Computed values

Within LAK ΔSCF on r2SCAN geometries, a Zn atom (neighbours O at 1.95, 1.98 and 2.02 Å; H at 1.75 Å; nearest metal Zn at 3.11 Å; 1.75 Å from the defect) at interstitial H (charge -1; as H on metal; nearest metals Zn at 1.7 Å, In at 1.9 Å, Zn at 2.9 Å, Zn at 3.4 Å and Ga at 3.5 Å) in amorphous In-Ga-Zn oxide (In:Ga:Zn = 2:1:3) (remark: not checked against measurements; a learned potential made the glass; usually not the lowest form at this charge; includes a lasting rearrangement of the glass; without the cell's charged background, about 0.2 eV higher per unit of positive charge) is found to have a Zn 2p core-level shift (CLS) from the mean Zn binding energy in the pristine film of 0.64 eV.
Within HSE06 ΔSCF on r2SCAN geometries, a Zn atom (neighbours O at 1.94, 1.95 and 2.01 Å; H at 1.61 Å; nearest metal Zn at 2.93 Å; 1.61 Å from the defect) at interstitial H (charge -1; as H on metal; nearest metals Zn at 1.6 Å, Ga at 1.7 Å, Ga at 3.1 Å, Zn at 3.2 Å and Zn at 3.4 Å) in amorphous GaZnO_x (Ga/Zn = 1/5) (remark: not checked against measurements; a learned potential made the glass; usually not the lowest form at this charge; without the cell's charged background, about 0.2 eV higher per unit of positive charge) is found to have a Zn 2p core-level shift (CLS) from the mean Zn binding energy in the pristine film of 0.04 eV.
A Zn atom (neighbours O at 1.92, 1.94 and 1.95 Å; H at 1.71 Å; nearest metal Zn at 2.92 Å; 1.71 Å from the defect) at interstitial H (charge -1; as H on metal; nearest metals Zn at 1.7 Å, Zn at 1.7 Å, Zn at 1.7 Å, Zn at 3.3 Å and Zn at 3.4 Å) in amorphous InZnO_x (In/Zn = 1/5) was studied in HSE06 ΔSCF on r2SCAN geometries (remark: not checked against measurements; a learned potential made the glass; usually not the lowest form at this charge; without the cell's charged background, about 0.2 eV higher per unit of positive charge), where its Zn 2p core-level shift (CLS) from the mean Zn binding energy in the pristine film equals -0.30 eV.
Within r2SCAN ΔSCF, a Zn atom (neighbours O at 1.88, 1.90 and 1.93 Å; nearest metal Zn at 2.95 Å; 2.45 Å from the defect) at an O vacancy (charge +2; the missing O was bonded to 4 Zn; nearest metals Zn at 1.9 Å, Zn at 2.1 Å, Zn at 2.4 Å, Zn at 2.9 Å and Zn at 2.9 Å) in amorphous In-Zn oxide (In:Zn = 1:3) (remark: not checked against measurements; a learned potential made the glass; without the cell's charged background, about 0.2 eV higher per unit of positive charge) is found to have a Zn 2p core-level shift (CLS) from the mean Zn binding energy in the pristine film of 0.63 eV.
A Zn atom (bonded to 3 O at 1.99 to 2.10 Å and 1 Ga at 2.46 Å; 1.8 Å from the defect's centre; 3.9 Å into the amorphous InGaZnO4 from the interface) at an O vacancy (charge 0; 3.9 Å into the amorphous InGaZnO4 from the interface) in a stack of amorphous Al2O3 on an amorphous InGaZnO4 substrate was studied in HSE06 ΔSCF (remark: atoms' shifts narrowly missed their lab check; one small model of the interface; includes a wider rearrangement of the stack), where its defect-induced shift in the Zn 2p binding energy of the same atom equals -0.78 eV.
Within r2SCAN ΔSCF, a Zn atom (with a share of the trapped electrons; neighbours O at 1.94, 2.01 and 2.16 Å; nearest metal Ga at 2.53 Å; 1.73 Å from the defect) at an O vacancy with one H 2.5 Å away (charge -1; as H on metal; the missing O was bonded to 1 Ga and 2 Zn; the metals nearest to the vacant site are Ga at 1.6 Å, Zn at 1.7 Å, Zn at 2.2 Å, Ga at 2.9 Å and Ga at 3.3 Å) in amorphous GaZnO_x (Ga/Zn = 1/1) (remark: not checked against measurements; a learned potential made the glass; metals trap two of the electrons; without the cell's charged background, about 0.2 eV higher per unit of positive charge) is found to have a Zn 2p core-level shift (CLS) from the mean Zn binding energy in the pristine film of -0.19 eV.
A Zn atom (with a share of the trapped electrons; neighbours O at 1.90, 2.10 and 2.15 Å; nearest metal Zn at 2.37 Å; 1.97 Å from the defect) at an O vacancy holding one H (charge -1; as H on metal; the missing O was bonded to 4 Zn; nearest metals Zn at 1.8 Å, Zn at 1.8 Å, Zn at 2.0 Å, Zn at 2.2 Å and Ga at 3.1 Å) in amorphous GaZnO_x (Ga/Zn = 1/2) was studied in r2SCAN ΔSCF (remark: not checked against measurements; a learned potential made the glass; it may ionize in a larger cell; metals trap two of the electrons, and in HSE06 such forms are almost never as stable as charge +1; without the cell's charged background, about 0.2 eV higher per unit of positive charge), where its Zn 2p core-level shift (CLS) from the mean Zn binding energy in the pristine film equals -0.44 eV.
Within HSE06 ΔSCF on r2SCAN geometries, a Zn atom (neighbours O at 1.95, 1.98, 2.16 and 2.28 Å; H at 1.77 Å; nearest metal In at 3.10 Å; 1.77 Å from the defect) at interstitial H (charge -1; as H on metal; nearest metals Zn at 1.8 Å, In at 1.8 Å, In at 2.7 Å, Zn at 3.3 Å and Zn at 3.3 Å) in amorphous InGaZnO_x (In/Ga/Zn molar ratio 3/2/1) (remark: not checked against measurements; a learned potential made the glass; usually not the lowest form at this charge; without the cell's charged background, about 0.2 eV higher per unit of positive charge) is found to have a Zn 2p core-level shift (CLS) from the mean Zn binding energy in the pristine film of -0.26 eV.